Calculated properties

Cs2PtC2 (P-3m1) / DFT (LDA) / mean electron mass: 0.30 m_e
orthorhombic NaLaZr2O6 (Amm2) / DFT-PBE (remark: doubtful: the cell isn't fully relaxed) / mean electron mass: 0.71 m_e
monoclinic thorium titanate (C2/c) / DFT-PBEsol / mean electron mass: 2.74 m_e
orthorhombic HInO2 (Pmn21) / DFT (LDA) / mean electron mass: 0.23 m_e
rhombohedral ordered Ge0.75Si0.25 (R-3m), +0.5% (0001) biaxial strain / DFT-PBE (remark: doubtful: the gap is so narrow that the bands may be inverted) / mean electron mass: 0.06 m_e
KNaO (F-43m) / DFT-PBE / mean electron mass: 0.36 m_e
rhombohedral LaLuSc2O6 (R3) / PW91 / mean electron mass: 1.59 m_e
MgCdSnGeO6 (R3) / DFT-PBE / mean electron mass: 0.23 m_e
trigonal Ge2SbBiTe5 (P3m1) / DFT (LDA) / mean electron mass: 0.10 m_e
cubic perovskite lead metastannate / DFT-r2SCAN / mean electron mass: 0.27 m_e
rhombohedral YSc2In2N5 (R3m) / DFT-PBE / mean electron mass: 0.56 m_e
cubic Ba2HfZrO6 (Fm-3m), -1% (001) biaxial strain / DFT-PBE / mean electron mass: 0.46 m_e
orthorhombic ordered Hf0.25Ti0.75O2 (Immm), +1.5% (001) biaxial strain / GFN1-xTB (tight binding) (remark: doubtful) / mean electron mass: 1.40 m_e
cubic LiPb2O6I (Fm-3m) / TPSS / mean electron mass: 0.83 m_e
SbInSe2Te (R3m) / r²SCAN+D3(BJ)-ATM (remark: doubtful: the gap is so narrow that the bands may be inverted) / mean electron mass: 0.21 m_e
orthorhombic tin(II) selenide (Cmcm), uniaxial strain ε = -0.5% along [100] / vdW-DF-C09 / mean electron mass: 0.18 m_e
cubic Hf3SnO8 (P-43m) / DFT (LDA) / mean electron mass: 0.79 m_e
LiAuS2 (P-1), P-1 order with 64% unlike pairs / DFT-PBE (remark: doubtful) / mean electron mass: 0.97 m_e
monoclinic WMoS2Se2 (Pm), -1% (001) biaxial strain / GFN1-xTB (tight binding) (remark: doubtful) / mean electron mass: 0.89 m_e
monoclinic In2B3N3P2 (Cm), under 5 GPa pressure / GLLB-SC / mean electron mass: 0.55 m_e
orthorhombic MnNiF4 (Cmmm) / DFT-PBEsol (remark: doubtful) / mean electron mass: 2.38 m_e
trigonal ordered CdS0.5Se0.5 (P3m1) / MS2 / mean electron mass: 0.11 m_e
trigonal ScGaAl2N4 (P3m1), ε_biax = -1.5% in the (0001) plane, all other strains zero / DFT-PBEsol / mean electron mass: 0.98 m_e
orthorhombic TiSi2O6 (C222), -1.5% (001) biaxial strain / DFT-PBEsol (remark: doubtful) / mean electron mass: 3.25 m_e
orthorhombic ordered Sc0.75In0.25N (Cmmm) / DFT-r2SCAN / mean electron mass: 0.34 m_e
wurtzite GaP (P63mc), +2.4% uniaxial strain along [11-20] / DFT (LDA) (remark: doubtful) / mean electron mass: 0.17 m_e; vs expt.: GaP (F-43m): electron mass = 0.25 m_e (n-type, cyclotron mass, B along [100], pulsed-field cyclotron resonance)
AlBN2 (Pmm2) / DFT-r2SCAN / mean electron mass: 0.48 m_e
orthorhombic hafnium germanate (Cmmm) / DFT-PBE / mean electron mass: 0.33 m_e
triclinic ordered Zr0.25Ti0.75O2 (P1), ε_biax = +1% in the (001) plane, all other strains zero / GFN1-xTB (tight binding) (remark: doubtful: it relaxed to a cell whose proportions differ from the given one's by over 8%) / mean electron mass: 8.55 m_e
monoclinic InGa5N6 (Cm) / DFT-PBEsol / mean electron mass: 0.14 m_e
TiO2 (P42/mnm), on the lattice of SnO2 / DFT-r2SCAN (remark: doubtful) / mean electron mass: 1.13 m_e; vs expt.: unstrained TiO2 (anatase, I41/amd): electron mass = 1 m_e (single crystal)
rhombohedral ordered ZnS0.6Se0.4 (R3m) / r²SCAN+rVV10 / mean electron mass: 0.17 m_e